Computed values

Within r2SCAN, AgRh<sub>4</sub>Y (No. 216) is found to have a nearest-neighbour Rh–Rh distance of 2.59 Å, a distance between the nearest rhodium and silver atoms of 3.05 Å and a distance between the nearest yttrium and rhodium atoms of 3.06 Å.
Within r2SCAN, SrCuCrS3 (P21/m) is found to have a distance between the nearest copper and sulfur atoms of 2.28 Å, a distance between the nearest chromium and sulfur atoms of 2.41 Å and a distance between the nearest strontium and sulfur atoms of 2.98 Å.
Within r2SCAN, La<sub>2</sub>Ni<sub>2</sub>Y (No. 65) is found to have a nearest-neighbour Ni–Ni distance of 2.59 Å, a distance between the nearest lanthanum and nickel atoms of 2.89 Å and a distance between the nearest yttrium and nickel atoms of 2.89 Å.
Within r2SCAN+rVV10, Cl<sub>2</sub>S<sub>2</sub>Ti (No. 12) is found to have a nearest-neighbour S–S distance of 2.02 Å and a distance between the nearest titanium and chlorine atoms of 2.41 Å.